DFT results

## trigonal cesium bismuth double molybdate (CsBiMo2O8) (P-3, No. 147)
r²SCAN+rVV10 results
formation enthalpy: -2.0 eV per atom